DFT results

CaO (space group Fm-3m), in tension along [110], other stresses relaxed by DFT (r2SCAN) (remark: not checked against measurements; in r2SCAN an instability sets in before the peak) -> engineering strain at the peak of the tensile stress–strain curve 30 %
V (space group Im-3m), in tension along [111], other stresses relaxed by DFT (PBEsol) (remark: not checked against measurements; in r2SCAN an instability sets in before the peak) -> engineering strain at the peak of the tensile stress–strain curve 35 %
Co (space group Fm-3m), in tension along [100], other stresses relaxed by RPBE (remark: not checked against measurements; in PBEsol an instability sets in before the peak) -> engineering strain at the peak of the tensile stress–strain curve 40 %
CdSe (space group F-43m, #216), under uniaxial tension along [110], all other stress components relaxed by DFT (r2SCAN) (remark: not checked against measurements) -> engineering strain at the peak of the tensile stress–strain curve 20 %
CrSi2 (space group P6222, #180), C40 crystal, stretched in the [2-1-10] direction, cell otherwise free to relax by DFT (PBEsol) (remark: not checked against measurements) -> engineering strain at the peak of the tensile stress–strain curve 17.5 %
SiO2 (space group P42/mnm), rutile-type structure, in tension along [110], other stresses relaxed by RPBE (remark: not checked against measurements; in r2SCAN an instability sets in before the peak) -> engineering strain at the peak of the tensile stress–strain curve 12.5 %
W5Si3 (space group I4/mcm, #140), W5Si3-type crystal, [110] tensile test, cell otherwise free to relax by RPBE (remark: not checked against measurements; in r2SCAN an instability sets in before the peak) -> engineering strain at the peak of the tensile stress–strain curve 15 %
CuI (space group F-43m), in tension along [111], other stresses relaxed by RPBE (remark: not checked against measurements; the functionals may not fail in the same way) -> engineering strain at the peak of the tensile stress–strain curve 8.1 %